First-principles data

Y2Pt2Sn [#127]; r2SCAN+SOC; near-Fermi-level density of states (DOS, window half-width ≈ 0.2 eV): 0.457 states/eV per atom
CoNiCu4 [#156]; EAM (force field); bulk modulus: 140 GPa
AlB6P5As2 [#8], neutral As vacancy (next to 1 B), 42-atom supercell; GFN1-xTB (tight binding) (remark: doubtful: the average over energy may be far from the value at the Fermi level itself, and can even change the other way); near-Fermi-level density of states (DOS, window half-width ≈ 0.4 eV): 0.073 states/eV per atom
YMn2GeSi, (100)-oriented film, thickness ≈ 8 Å; DFT-LDA; theoretical band gap E_g: 0.00 eV
Au3Ag2Bi3 [#193], neutral Au-on-Ag antisite, 32-atom supercell; r2SCAN-L; near-Fermi-level density of states (DOS, window half-width ≈ 0.4 eV): 0.387 states/eV per atom
K2NaNbSe4 [#121], (100) surface, film 4.0 angstroms in thickness; DFT (PBEsol); ionisation energy: 5.67 eV
ZnSiO3 [#160], (11-20) surface, film 11.0 angstroms in thickness; HSE06 hybrid DFT; electron affinity (EA): 3.46 eV
ScBi2S4Cl [#12], (010) surface, film 7.8 angstroms in thickness; HSE06 hybrid DFT; E_surf: 0.39 J/m2